DFT results

The Hf_Mg defect in MgO (charge 0, spin 1, about C2h symmetry, nucleus: Mg with 6 O at 2.10 to 2.18 Å, 2.95 Å from the atom with the most spin, mean of 2 alike) was studied in HSE06 (remark: the isotropic part lacks core polarization), where its ²⁵Mg principal hyperfine coupling constant of smallest magnitude equals -2.12 MHz, its ²⁵Mg principal hyperfine coupling constant of intermediate magnitude equals -2.24 MHz and its largest-magnitude principal value of the ²⁵Mg hyperfine tensor equals -3.28 MHz. Within HSE06, Mg on Al's site next to a vacancy of Al in wurtzite AlN in P63mc (charge 0, spin 1, about Cs symmetry, nucleus: Mg with 4 N at 2.01 to 2.06 Å, part of the defect, 3.11 Å from the atom with the most spin) (remark: the ground state is unsure; may be spin-contaminated; the isotropic part lacks core polarization) is found to have a ²⁵Mg principal hyperfine coupling constant of smallest magnitude of -1.29 MHz, a ²⁵Mg principal hyperfine coupling constant of intermediate magnitude of -1.88 MHz and a largest-magnitude principal value of the ²⁵Mg hyperfine tensor of -2.17 MHz. Mg_Al–Hf_Al in sapphire (Al2O3) (charge +1, spin 1/2, about C1 symmetry, nucleus: Mg with 6 O at 1.89 to 2.36 Å, part of the defect, 2.36 Å from the atom with the most spin) was studied in HSE06 (remark: the isotropic part lacks core polarization), where its ²⁵Mg principal hyperfine coupling constant of smallest magnitude equals 1.22 MHz, its ²⁵Mg principal hyperfine coupling constant of intermediate magnitude equals 2.42 MHz and its largest-magnitude principal value of the ²⁵Mg hyperfine tensor equals 2.43 MHz. Mg_In–Mg_In in bixbyite In2O3 (charge -1, spin 1/2, on the In site with 6 O at a mean 2.18 Å and the In site with 6 O at a mean 2.19 Å, about C1 symmetry, nucleus: Mg with 6 O at 2.12 to 2.26 Å, part of the defect, 2.26 Å from the atom with the most spin) was studied in HSE06 (remark: this charge is never the stable one; the isotropic part lacks core polarization), where its ²⁵Mg principal hyperfine coupling constant of smallest magnitude equals 1.31 MHz, its ²⁵Mg principal hyperfine coupling constant of intermediate magnitude equals 1.94 MHz and its largest-magnitude principal value of the ²⁵Mg hyperfine tensor equals 1.95 MHz. C on N's site next to Mg on B's site in BN in F-43m (charge -1, spin 1/2, about C3v symmetry, nucleus: Mg with 3 N at 1.83 Å and 1 C at 1.88 Å, part of the defect, 1.88 Å from the atom with the most spin) was studied in HSE06 (remark: the isotropic part lacks core polarization), where its ²⁵Mg principal hyperfine coupling constant of smallest magnitude equals -29.7 MHz, its ²⁵Mg principal hyperfine coupling constant of intermediate magnitude equals -29.7 MHz and its largest-magnitude principal value of the ²⁵Mg hyperfine tensor equals -50.5 MHz.